Computed values

| Crystal | Symmetry | System | Method | Remark | Energy of formation [eV] |
|---|---|---|---|---|---|
| ZrY₃O | Pm3̄m | neutral vacancy on the zirconium sublattice, 40-atom cell, chemical potentials of the pure elements | SevenNet-0 (machine-learned potential) | - | -0.46 |
| LaPdIn | P31m | neutral La vacancy, 27-atom cell, from the pure elements | DFT (PBEsol) | - | 3.25 |
| BaLa2RuO6 | R-3 | neutral Ba-on-La antisite, 40-atom cell, from the pure elements | r2SCAN meta-GGA | - | 1.88 |
| InTi₃ | Fm3̄m | neutral interstitial nitrogen, Ti-rich environment, 32 atoms per supercell | DFT-LDA | doubtful: it includes the strain energy of another functional's geometry | -3.92 |
| Ru₂PbO₆ | P3̄1m | neutral lead on the ruthenium site, 27-atom cell, chemical potentials of the pure elements | WC | doubtful | 1.56 |
| AgKSiF₆ | P312 | neutral interstitial oxygen, 27-atom cell, chemical potentials of the pure elements | MACE-MPA-0 (machine-learned potential) | - | 1.62 |
| In7P6Sb | R3m | neutral P vacancy (site 2 of 6), 42-atom cell, from the pure elements | r2SCAN+D3(BJ)-ATM | doubtful: it includes the strain energy of another functional's geometry | 3.07 |
| Zn₃Cu₂ | Fdd2 | neutral interstitial carbon, Zn-rich environment, 30 atoms per supercell | DFT (PBEsol) | - | 3.33 |
| WNbS₄ | R3m | neutral niobium on the tungsten site (site 1 of 2), 36-atom cell, chemical potentials of the pure elements | SevenNet-0 (machine-learned potential) | doubtful: it includes the strain energy of another functional's geometry | -0.46 |
| CaSrNI | P6̄m2 | neutral vacancy on the nitrogen sublattice, 32-atom cell, chemical potentials of the pure elements | MACE-MPA-0 (machine-learned potential) | - | 3.19 |
| Pd₃RhTe₆ | R3 | neutral vacancy on the tellurium sublattice (site 1 of 2), 30-atom cell, chemical potentials of the pure elements | optB88-vdW | doubtful: it includes the strain energy of another functional's geometry | 0.95 |
| Au₂NpSi₂ | I4/mmm | neutral gold on the silicon site, 25-atom cell, chemical potentials of the pure elements | DFT (PBEsol) | - | 0.49 |
| RuCeSiH | P4/nmm | neutral vacancy on the silicon sublattice, 32-atom cell, chemical potentials of the pure elements | N12 | doubtful: it includes the strain energy of another functional's geometry | 4.44 |
| Cu₂MgCa₂ | P3̄m1 | neutral interstitial nitrogen, 30-atom cell, chemical potentials of the pure elements | PET-OMat-S (machine-learned potential) | - | -1.38 |
| Ta2W2Se7Te | Pm | neutral Se interstitial, 24-atom cell, from the pure elements | rVV10 | - | 2.25 |
| ordered PbS₀.₆₂₅Se₀.₃₇₅ | P1̄ | neutral selenium on the lead site (site 4 of 4), 32-atom cell, chemical potentials of the pure elements | PET-OMAD-S (machine-learned potential) | - | 2.19 |